Simulation summary

1. SnPtS4 (P2/m): DFT (LDA) (remark: doubtful: it includes the strain energy of another functional's geometry) mixing energy relative to SnS2 and PtS2 in the P-3m1 structure -21.30 meV per atom